* Nb7B4C4 (space group Immm): PBE E_form -0.69 eV atom⁻¹
* TlLaSe2 (space group I41/amd): HSEsol magnetic moment per atom 0.00 μB/atom
* Er2AlSi2 (space group Immm): r2SCAN −ΔE_rxn for O2 uptake 11.00 eV per molecule, first-step gravimetric O2 capacity 6.0 %
* CaBeSiO4 (space group I-4): PBE E_form -2.92 eV atom⁻¹
* Li5TlSe3 (space group Cm): HSEsol atomic volume 20.4 Å³/atom
* RbKO2 (space group Pmmn): r2SCAN atomic volume 20.5 Å³/atom
* ZrSe (space group P63/mmc), NSP calculation: r2SCAN shear modulus μ 65 GPa, Young's modulus 165 GPa
* Mg4ZnPbBi2 (space group R3m): r2SCAN E_form -0.17 eV atom⁻¹
* ScAlSi (space group Cmcm): PBE compression modulus 97 GPa
* Li3Cr2VO6 (space group C2/m): r²SCAN+U atomic volume 8.8 Å³/atom
* YBeO2F (space group Cmcm): HSE06 theoretical energy gap 6.86 eV
* Ba2TiSiO6 (space group P21/m): r²SCAN+U magnetic moment per atom 0.00 μB/atom
* dolerophanite (Cu2O(SO4)): PBE calculated density 3.93 g/cc, decomposition energy ΔEd (compound minus competing phases) 13 meV atom⁻¹, atomization energy per atom 4.11 eV atom⁻¹; vs expt.: density 4.171 g/cm³ (dolerophanite, 298 K, X-ray density, X-ray diffraction)
* Na2Cu2ZrS4 (space group C2/m): HSE06 theoretical energy gap 0.73 eV
* KTaS3 (space group P63mc): HSEsol magnetic moment per atom 0.00 μB/atom
* Ni2BeZn (space group Fm-3m): r2SCAN max. atomic moment 0.18 Bohr magnetons, net magnetization 0.09 T, absolute spin polarisation at the Fermi level 25 %, energetic preference for ferromagnetism over the lowest-lying alternative ordering 4 meV per magnetic atom
* LuCrB4 (space group Cmmm): r2SCAN shear modulus μ 217 GPa, Young's modulus 486 GPa
* In2TiBr6 (space group P4/mnc): HSE06 theoretical direct band gap 1.78 eV
* Ca2CdSnS4 (space group Pmmm): vdW-DF-cx E_form -1.40 eV atom⁻¹
* NaTlF4 (space group I41/amd): r²SCAN+rVV10 magnetic moment per atom 0.00 μB/atom
* SrVTe3 (space group P63/mmc): PBE calculated density 5.70 g/cc, decomposition energy ΔEd (compound minus competing phases) 201 meV atom⁻¹, atomization energy per atom 3.54 eV atom⁻¹, N(EF) 0.56 per eV per atom
* HoAlSn (space group Cmcm): r2SCAN (remark: 4f moments left out) magnetic moment per atom 0.00 μB/atom
* CoICl (space group I212121): r²SCAN+U+rVV10 magnetic moment per atom 0.00 μB/atom
* CaNi2O4 (space group P21/m): r²SCAN+U max. atomic moment 1.65 Bohr magnetons, net magnetization 0.00 T, energetic preference for ferromagnetism over the lowest-lying alternative ordering -2.6 meV per magnetic atom